First-principles data

Within PW91, an oxygen atom occupying a nitrogen lattice site (site 3 of 4) in GeSi$_{2}$N$_{4}$ (P2$_{1}$/m, no. 11) (sublattice concentration 1/16) (remark: doubtful: it includes the strain energy of another functional's geometry) is found to have a substitutional energy of -0.32 eV.

Within r2SCAN meta-GGA, a tin atom occupying a gallium lattice site (site 3 of 3) in InGa$_{3}$N$_{4}$ (P3m1, no. 156) (sublattice concentration 1/12) (remark: doubtful: it includes the strain energy of another functional's geometry) is found to have a substitutional energy of 2.34 eV.

An antimony atom occupying a tellurium lattice site (site 1 of 4) in SnGe$_{4}$SeTe$_{4}$ (Cm, no. 8) (sublattice concentration 1/12) was studied in DFT-LDA (remark: doubtful: it includes the strain energy of another functional's geometry), where its substitutional energy equals 0.64 eV.

Within PBE+D3(BJ), a gallium atom occupying a tungsten lattice site in NbWSe$_{4}$ (P-6m2, no. 187) (sublattice concentration 1/4) is found to have a substitutional energy of 3.31 eV.

Ge substituting for Sb in GaAlSbBi (R3m) (1 in 7) was studied in DFT (PBE) (remark: doubtful), where its substitutional energy equals 0.63 eV.

Within r2SCAN meta-GGA, As substituting for Se in Mg2SnZn3S3Se3 (P31m) (1 in 9) (remark: doubtful: it includes the strain energy of another functional's geometry) is found to have a substitutional energy of 1.33 eV.

Pb substituting for Ga (site 1 of 2) in In2GaAs3 (P3m1) (1 in 6) was studied in PW91 (remark: doubtful: it includes the strain energy of another functional's geometry), where its substitutional energy equals 0.81 eV.

A germanium atom occupying a gallium lattice site in zinc-blende gallium antimonide (F-43m, no. 216) (sublattice concentration 1/16) was studied in DFT (PBE) (remark: doubtful), where its substitutional energy equals 0.90 eV.

Within DFT (PBEsol), Mn substituting for Nb in NbMoRu2 (P4/mmm) (1 in 8) is found to have a substitutional energy of -0.21 eV.

A carbon atom occupying a nitrogen lattice site (next to 1 Al, 4 Sc and 1 Y) in YSc$_{2}$AlN$_{4}$ (Cm, no. 8) (sublattice concentration 1/16) was studied in DFT (PBEsol), where its substitutional energy equals 4.20 eV.

Within DFT (PBEsol), a platinum atom occupying a nickel lattice site in nickel cobalt sulfide (I4$_{1}$/amd, no. 141) (sublattice concentration 1/4) is found to have a substitutional energy of 0.66 eV.

Within MACE-MPA-0 (machine-learned potential), a bismuth atom occupying a tantalum lattice site in TaMoS$_{2}$Se$_{2}$ (P-6m2, no. 187) (sublattice concentration 1/4) (remark: doubtful: it includes the strain energy of another functional's geometry) is found to have a substitutional energy of 4.45 eV.